{"formula": "OsScGe", "sg": "#189", "case": "geometry optimized at the r²SCAN level", "xc": "r2SCAN meta-GGA", "ρλ along the a axis at constant λ [×10⁻¹⁶ Ω m²]": 322, "ρλ along the c axis at constant λ [×10⁻¹⁶ Ω m²]": 11.8, "product of bulk resistivity and electron mean free path ρ0λ (constant λ, conductivity averaged over directions) [×10⁻¹⁶ Ω m²]": 32.9}
{"formula": "CsTe2O6", "sg": "#227", "case": "geometry optimized at the r²SCAN level", "xc": "HSE06 hybrid DFT", "remark": "its Fermi surface is small, so slight doping could change this greatly", "ρ₀λ product (constant mean free path approximation) [×10⁻¹⁶ Ω m²]": 166}
{"formula": "orthorhombic perovskite NbSrO3", "case": "r2SCAN-relaxed structure, a < c < b", "xc": "r2SCAN meta-GGA", "ρλ along the a axis at constant λ [×10⁻¹⁶ Ω m²]": 14.6, "resistivity–mean free path product for transport along b, constant-λ approximation [×10⁻¹⁶ Ω m²]": 14.9, "ρλ along the c axis at constant λ [×10⁻¹⁶ Ω m²]": 14.9, "product of bulk resistivity and electron mean free path ρ0λ (constant λ, conductivity averaged over directions) [×10⁻¹⁶ Ω m²]": 14.8}
{"formula": "PdNiP", "sg": "#189", "case": "geometry optimized at the r²SCAN level", "xc": "LAK", "ρλ along the a axis at constant λ [×10⁻¹⁶ Ω m²]": 13.4, "ρλ along the c axis at constant λ [×10⁻¹⁶ Ω m²]": 12.4, "product of bulk resistivity and electron mean free path ρ0λ (constant λ, conductivity averaged over directions) [×10⁻¹⁶ Ω m²]": 13.0}
{"formula": "L10 AlTi", "case": "geometry optimized at the r²SCAN level", "xc": "LAK", "ρλ along the a axis at constant λ [×10⁻¹⁶ Ω m²]": 8.62, "ρλ along the c axis at constant λ [×10⁻¹⁶ Ω m²]": 10.4, "product of bulk resistivity and electron mean free path ρ0λ (constant λ, conductivity averaged over directions) [×10⁻¹⁶ Ω m²]": 9.15}
{"formula": "AlZr3N", "sg": "#63", "case": "r2SCAN-relaxed structure, a < c < b", "xc": "HSE06 hybrid DFT", "ρλ along the a axis at constant λ [×10⁻¹⁶ Ω m²]": 8.40, "resistivity–mean free path product for transport along b, constant-λ approximation [×10⁻¹⁶ Ω m²]": 61.3, "ρλ along the c axis at constant λ [×10⁻¹⁶ Ω m²]": 20.0, "product of bulk resistivity and electron mean free path ρ0λ (constant λ, conductivity averaged over directions) [×10⁻¹⁶ Ω m²]": 16.2}
{"formula": "D022 TaPd3", "sg": "I4/mmm", "case": "r2SCAN structure", "xc": "r2SCAN meta-GGA", "ρλ along the a axis at constant λ [×10⁻¹⁶ Ω m²]": 13.8, "ρλ along the c axis at constant λ [×10⁻¹⁶ Ω m²]": 17.9, "product of bulk resistivity and electron mean free path ρ0λ (constant λ, conductivity averaged over directions) [×10⁻¹⁶ Ω m²]": 15.0}
{"formula": "Sn3Zr5S", "sg": "#193", "case": "geometry optimized at the r²SCAN level", "xc": "HSE06 hybrid DFT", "ρλ along the a axis at constant λ [×10⁻¹⁶ Ω m²]": 44.1, "ρλ along the c axis at constant λ [×10⁻¹⁶ Ω m²]": 19.0, "product of bulk resistivity and electron mean free path ρ0λ (constant λ, conductivity averaged over directions) [×10⁻¹⁶ Ω m²]": 30.7}